Computed values

CuMnTe$_4$ [P2/m] was studied in r²SCAN+rVV10, where its bare plasma frequency ω$_{pl}$ equals 3.50 eV, its rms electron group velocity at E$_F$ equals 5.12 ×10⁵ m/s, its λ × ρ$_0$ equals 22.8 ×10⁻¹⁶ Ω m², its lowest Drude plasma frequency equals 3.11 eV, its plasma frequency along the direction where it is highest equals 3.71 eV and its figure of merit ρλ along the optimal transport axis equals 20.4 ×10⁻¹⁶ Ω m².
Within DFT-r2SCAN, Zr$_2$Pd$_2$Al [C2/c] is found to have a bare plasma frequency ω$_{pl}$ of 2.36 eV, an rms electron group velocity at E$_F$ of 2.23 ×10⁵ m/s, a λ × ρ$_0$ of 21.5 ×10⁻¹⁶ Ω m², a lowest Drude plasma frequency of 2.14 eV, a plasma frequency along the direction where it is highest of 2.48 eV and a figure of merit ρλ along the optimal transport axis of 19.1 ×10⁻¹⁶ Ω m².